RPBE//r2SCAN+rVV10 predicts that the reaction Hf(PEt3)2* + 4 F* → Hf vacancy + HfF4(PEt3)2(g) at a top Hf atom (originally bonded to 6 F; already out on the surface, 6.3 Å from its lattice site) on fluorinated m-HfO₂(1̄11) with 18.3 F/nm² (on a reconstructed surface, cell area 1.31 nm²) (remark: not checked against measurements; crowded by its periodic images; the surface has many rebuilt forms, and lower ones may exist; the surface is metastable, as it has a lower form) has an etch product desorption energy of 0.63 eV.
RPBE//r2SCAN+rVV10 predicts that the reaction Al(dmae)3* → Al(dmae)3(g) (dmae = 2-dimethylaminoethoxide) at the added Al atom (originally bonded to 5 F) on α-AlF₃(011̄2) with an added AlF₃ monomer (1.92 nm^2 surface supercell) (remark: not checked against measurements) has an etch product desorption energy of 0.63 eV.